(2,2'-bipyridine)tetrachloroplatinum(IV) (PtC₁₀N₂H₈Cl₄) (P1̄) by r2SCAN+rVV10 → principal EFG component V_zz at the N site -3.69 ×10²¹ V/m², EFG asymmetry parameter η at the N site 0.09, abs(C_Q) for N 1.82 MHz, highest ν_NQR(N) 1.41 MHz
Zr₂RhAl₃ (R3̄m) by r2SCAN → principal EFG component V_zz at the Zr site -0.26 ×10²¹ V/m², EFG asymmetry parameter η at the Zr site 0.00, abs(C_Q) for Zr 1.11 MHz, highest ν_NQR(Zr) 0.332 MHz, principal EFG component V_zz at the Rh site 4.81 ×10²¹ V/m², EFG asymmetry parameter η at the Rh site 0.00
Ni₆Zn₅Ge (Immm) by r2SCAN → principal EFG component V_zz at the Ge site -2.50 ×10²¹ V/m², EFG asymmetry parameter η at the Ge site 0.32, abs(C_Q) for Ge 11.8 MHz, highest ν_NQR(Ge) 1.96 MHz
Ta₃MoFe₂ (P4/mmm) by r2SCAN → principal EFG component V_zz at the Mo site 4.84 ×10²¹ V/m², EFG asymmetry parameter η at the Mo site 0.00, abs(C_Q) for Mo 2.58 MHz, highest ν_NQR(Mo) 0.773 MHz, principal EFG component V_zz at the Fe site -1.98 ×10²¹ V/m², EFG asymmetry parameter η at the Fe site 0.00
La₄RuIr (Cmmm) by r2SCAN → principal EFG component V_zz at the Ru site -3.27 ×10²¹ V/m², EFG asymmetry parameter η at the Ru site 0.81, abs(C_Q) for Ru 36.3 MHz, highest ν_NQR(Ru) 9.92 MHz
KLiThBr₆ (P3̄1c) by r2SCAN+rVV10 → principal EFG component V_zz at the Br site 6.05 ×10²¹ V/m², EFG asymmetry parameter η at the Br site 0.90, abs(C_Q) for Br 45.2 MHz, highest ν_NQR(Br) 25.5 MHz
indium(I) selenide (In₂Se) (P3̄m1) by r2SCAN+rVV10 → principal EFG component V_zz at the In site -3.74 ×10²¹ V/m², EFG asymmetry parameter η at the In site 0.00, abs(C_Q) for In 69.8 MHz, highest ν_NQR(In) 11.6 MHz, principal EFG component V_zz at the Se site 2.23 ×10²¹ V/m², EFG asymmetry parameter η at the Se site 0.00
Rb₈As₂Se (Immm) by r2SCAN+rVV10 → principal EFG component V_zz at the As site -3.98 ×10²¹ V/m², EFG asymmetry parameter η at the As site 0.19, abs(C_Q) for As 30.0 MHz, highest ν_NQR(As) 15.1 MHz, principal EFG component V_zz at the Se site 6.16 ×10²¹ V/m², EFG asymmetry parameter η at the Se site 0.11
LaRh₃SiB (Cmcm) by r2SCAN → principal EFG component V_zz at the La site 2.86 ×10²¹ V/m², EFG asymmetry parameter η at the La site 0.23, abs(C_Q) for La 14.3 MHz, highest ν_NQR(La) 3.04 MHz, principal EFG component V_zz at the Si site -4.02 ×10²¹ V/m², EFG asymmetry parameter η at the Si site 0.18
C₂H₄CuN₈O₂ (P1̄) by r2SCAN+rVV10 → principal EFG component V_zz at the Cu site -16.8 ×10²¹ V/m², EFG asymmetry parameter η at the Cu site 0.54, abs(C_Q) for Cu 89.4 MHz, highest ν_NQR(Cu) 46.8 MHz
BaAlCr₂O₈ (P1) by r2SCAN+U → principal EFG component V_zz at the Ba site -8.24 ×10²¹ V/m², EFG asymmetry parameter η at the Ba site 0.10, abs(C_Q) for Ba 47.0 MHz, highest ν_NQR(Ba) 23.5 MHz, principal EFG component V_zz at the Al site -0.093 ×10²¹ V/m², EFG asymmetry parameter η at the Al site 0.50
Ge₅SbTe₄ (I4/mmm) by r2SCAN+rVV10 → principal EFG component V_zz at the Sb site -11.6 ×10²¹ V/m², EFG asymmetry parameter η at the Sb site 0.00, abs(C_Q) for Sb 153 MHz, highest ν_NQR(Sb) 45.9 MHz
Ca₂Pd₅Zn₂Ga (P4/mbm) by r2SCAN → principal EFG component V_zz at the Ca site -1.63 ×10²¹ V/m², EFG asymmetry parameter η at the Ca site 0.94, abs(C_Q) for Ca 1.61 MHz, highest ν_NQR(Ca) 0.313 MHz, principal EFG component V_zz at the Zn site -4.33 ×10²¹ V/m², EFG asymmetry parameter η at the Zn site 0.14
Fe₂MnSi (P4/mmm) by r2SCAN → principal EFG component V_zz at the Si site 0.98 ×10²¹ V/m², EFG asymmetry parameter η at the Si site 0.00
BiRh₂Te₂ (P6₃/mmc) by r2SCAN+rVV10 → principal EFG component V_zz at the Te site -7.89 ×10²¹ V/m², EFG asymmetry parameter η at the Te site 0.00
RbAgZrTe3 (P21/m) by r2SCAN+rVV10 → principal EFG component V_zz at the Zr site -4.50 ×10²¹ V/m², EFG asymmetry parameter η at the Zr site 0.16, abs(C_Q) for Zr 19.2 MHz, highest ν_NQR(Zr) 5.72 MHz
MnOSe (Pnma) by r2SCAN+rVV10 → principal EFG component V_zz at the Mn site -1.31 ×10²¹ V/m², EFG asymmetry parameter η at the Mn site 0.86, abs(C_Q) for Mn 10.5 MHz, highest ν_NQR(Mn) 2.83 MHz, principal EFG component V_zz at the O site -3.23 ×10²¹ V/m², EFG asymmetry parameter η at the O site 0.16
orthorhombic perovskite neodymium cobaltate by r2SCAN+U → principal EFG component V_zz at the Co site -0.54 ×10²¹ V/m², EFG asymmetry parameter η at the Co site 0.40, abs(C_Q) for Co 5.46 MHz, highest ν_NQR(Co) 1.15 MHz
SrRh₄Sb₂ (P4₂/mnm) by r2SCAN → principal EFG component V_zz at the Sr site -3.46 ×10²¹ V/m², EFG asymmetry parameter η at the Sr site 0.35, abs(C_Q) for Sr 25.5 MHz, highest ν_NQR(Sr) 4.21 MHz, principal EFG component V_zz at the Rh site -2.16 ×10²¹ V/m², EFG asymmetry parameter η at the Rh site 0.87
CsFeBP₂O₈(OH) (P2₁/c) by r2SCAN+U → principal EFG component V_zz at the H site 4.37 ×10²¹ V/m², EFG asymmetry parameter η at the H site 0.07, abs(C_Q) for H 0.302 MHz, highest ν_NQR(H) 0.232 MHz, principal EFG component V_zz at the B site -0.20 ×10²¹ V/m², EFG asymmetry parameter η at the B site 0.50
CsAgPaSe₄ (P2₁/m) by r2SCAN+rVV10 → principal EFG component V_zz at the Cs site 3.91 ×10²¹ V/m², EFG asymmetry parameter η at the Cs site 0.78, abs(C_Q) for Cs 0.324 MHz, highest ν_NQR(Cs) 0.065 MHz, principal EFG component V_zz at the Ag site -9.13 ×10²¹ V/m², EFG asymmetry parameter η at the Ag site 0.46
MgInGa₆ (Pmm2) by r2SCAN → principal EFG component V_zz at the Mg site 1.05 ×10²¹ V/m², EFG asymmetry parameter η at the Mg site 0.27, abs(C_Q) for Mg 5.06 MHz, highest ν_NQR(Mg) 1.50 MHz, principal EFG component V_zz at the In site 5.35 ×10²¹ V/m², EFG asymmetry parameter η at the In site 0.04
Na3CoH6 (Pnma) by r2SCAN → principal EFG component V_zz at the Co site 1.18 ×10²¹ V/m², EFG asymmetry parameter η at the Co site 0.40, abs(C_Q) for Co 12.0 MHz, highest ν_NQR(Co) 2.52 MHz
CsSbH₂Cl₈ (P1̄) by r2SCAN+rVV10 → principal EFG component V_zz at the Cs site 2.43 ×10²¹ V/m², EFG asymmetry parameter η at the Cs site 0.67, abs(C_Q) for Cs 0.202 MHz, highest ν_NQR(Cs) 0.041 MHz, principal EFG component V_zz at the Sb site 3.01 ×10²¹ V/m², EFG asymmetry parameter η at the Sb site 0.97
CaTiIrO6 (P-31c) by r2SCAN → principal EFG component V_zz at the Ca site -1.20 ×10²¹ V/m², EFG asymmetry parameter η at the Ca site 0.12, abs(C_Q) for Ca 1.18 MHz, highest ν_NQR(Ca) 0.253 MHz, principal EFG component V_zz at the Ti site 1.28 ×10²¹ V/m², EFG asymmetry parameter η at the Ti site 0.05
CsNb₆I₁₁ (P6₃22) by r2SCAN+rVV10 → principal EFG component V_zz at the Cs site 0.97 ×10²¹ V/m², EFG asymmetry parameter η at the Cs site 0.10, abs(C_Q) for Cs 0.081 MHz, highest ν_NQR(Cs) 0.017 MHz, principal EFG component V_zz at the Nb site -9.77 ×10²¹ V/m², EFG asymmetry parameter η at the Nb site 0.40
ordered Cs₁.₅K₀.₅AuAs (Pm) by r2SCAN+rVV10 → principal EFG component V_zz at the K site -0.42 ×10²¹ V/m², EFG asymmetry parameter η at the K site 0.21, abs(C_Q) for K 0.610 MHz, highest ν_NQR(K) 0.307 MHz
Na2PbHf3O8 (R3m) by r2SCAN → principal EFG component V_zz at the Pb site -4.06 ×10²¹ V/m², EFG asymmetry parameter η at the Pb site 0.00, principal EFG component V_zz at the Hf site 28.7 ×10²¹ V/m², EFG asymmetry parameter η at the Hf site 0.51, abs(C_Q) for Hf 2336 MHz, highest ν_NQR(Hf) 487 MHz
CaIrPt (Imma) by r2SCAN → principal EFG component V_zz at the Ca site -0.53 ×10²¹ V/m², EFG asymmetry parameter η at the Ca site 0.16, abs(C_Q) for Ca 0.522 MHz, highest ν_NQR(Ca) 0.112 MHz
C₁₆H₁₆N₂O (P1̄) by r2SCAN+rVV10 → principal EFG component V_zz at the O site 24.6 ×10²¹ V/m², EFG asymmetry parameter η at the O site 0.52, abs(C_Q) for O 15.2 MHz, highest ν_NQR(O) 4.37 MHz
Y₃Ni₂In₃ (P6̄2m) by r2SCAN → principal EFG component V_zz at the Y site 4.17 ×10²¹ V/m², EFG asymmetry parameter η at the Y site 0.16, principal EFG component V_zz at the Ni site 6.15 ×10²¹ V/m², EFG asymmetry parameter η at the Ni site 0.00, abs(C_Q) for Ni 24.1 MHz, highest ν_NQR(Ni) 12.0 MHz
TiSnS2 (P63/mmc) by r2SCAN → principal EFG component V_zz at the Ti site -3.41 ×10²¹ V/m², EFG asymmetry parameter η at the Ti site 0.00, abs(C_Q) for Ti 20.4 MHz, highest ν_NQR(Ti) 4.37 MHz, principal EFG component V_zz at the Sn site 12.1 ×10²¹ V/m², EFG asymmetry parameter η at the Sn site 0.00